Computed values

Rb2LiRhF6 (P-3m1) by PET-MAD-S 1.6 (machine-learned potential) => lowest optical phonon at the zone centre (negative if imaginary) 37.24 cm⁻¹
zinc-blende AlP by r²SCAN (remark: without LO-TO splitting) => highest zone-center phonon frequency 440 cm-1; vs lab value: zone-centre TO phonon = 13.2 THz